DFT results

According to PET-OMat-S (machine-learned potential), trigonal Al2AsBi (P3m1, no. 156) has a formation energy of -0.11 eV/atom.